{"compound": "orthorhombic intermetallic Co3Pt3Ni2", "space_group": "Fmmm, no. 69", "method": "r²SCAN", "crystal density [g/cm3]": 14.31, "⟨d_NN⟩ [Å]": 2.592, "cell parameter a [Å]": 7.084, "unit-cell parameter b [Å]": 7.573, "c [Å]": 7.608, "average distance between Co and its 12 nearest neighbours [Å]": 2.625}
{"compound": "Ba2SrAs2O8", "space_group": "R-3m", "method": "r²SCAN", "crystal density [g/cm3]": 5.346, "⟨d_NN⟩ [Å]": 1.890, "cell parameter a [Å]": 5.726, "c [Å]": 21.01}
{"compound": "rutile TiO2", "method": "PBEsol", "crystal density [g/cm3]": 4.281, "⟨d_NN⟩ [Å]": 1.942, "cell parameter a [Å]": 4.591, "c [Å]": 2.939, "⟨d_NN⟩ (Ti site, 6-fold coordination) [Å]": 1.954, "experiment": "density = 4.25 g/cm³ (rutile, from X-ray cell), a = 4.594, c = 2.959 Å (rutile)"}
{"compound": "hexagonal barium gold silicide BaAuSi", "space_group": "P-6m2, no. 187", "method": "r²SCAN", "crystal density [g/cm3]": 7.369, "⟨d_NN⟩ [Å]": 2.851, "cell parameter a [Å]": 4.341, "c [Å]": 5.004, "⟨d_NN⟩ (Ba site, 12-fold coordination) [Å]": 3.541}
{"compound": "VPd3Au2", "space_group": "Cmmm", "method": "r²SCAN", "remark": "not the ground state", "crystal density [g/cm3]": 13.53, "⟨d_NN⟩ [Å]": 2.752, "cell parameter a [Å]": 4.008, "unit-cell parameter b [Å]": 12.10, "c [Å]": 3.868, "⟨d_NN⟩ (V site, 12-fold coordination) [Å]": 2.779}
{"compound": "trigonal GeV2C2Sn", "space_group": "P3m1, no. 156", "method": "r²SCAN", "crystal density [g/cm3]": 5.489, "⟨d_NN⟩ [Å]": 2.099, "cell parameter a [Å]": 3.357, "c [Å]": 9.836, "mean first-shell distance at the V site [Å]": 1.999}
{"compound": "trigonal intermetallic Sc2PtGa3", "space_group": "P3m1, no. 156", "method": "r²SCAN", "crystal density [g/cm3]": 7.623, "⟨d_NN⟩ [Å]": 2.637, "cell parameter a [Å]": 4.282, "c [Å]": 6.777, "⟨d_NN⟩ (Pt site, 10-fold coordination) [Å]": 2.796}
{"compound": "tetragonal Pb4CdTeSe4", "space_group": "I4/m, no. 87", "method": "r²SCAN", "crystal density [g/cm3]": 7.843, "⟨d_NN⟩ [Å]": 2.957, "cell parameter a [Å]": 9.760, "c [Å]": 6.155, "average distance between Te and its 6 nearest neighbours [Å]": 3.145, "average distance between Se and its 6 nearest neighbours [Å]": 3.073}